First-principles data

Q: What does r²SCAN on r²SCAN+rVV10 geometries give for a free-standing (100) film of 6 cation layers cut from polar orthorhombic (Pca21) Hf0.5Zr0.5O2 (polar axis c, Hf and Zr in alternate planes, 1×2 cell, bare, doped with 1 Ca for Hf and 1 O vacancy per 51 Å² cell, dopants in the outermost cation layer at the face with the lower vacuum level before doping) (remark: not checked against measurements)?
A: The solution energy per Ca, taking up rock-salt CaO and giving off monoclinic HfO₂ is -0.118 eV per Ca and the vacuum-level shift on doping at the face where the level was initially higher minus that at the face where it was initially lower is 0.68 eV.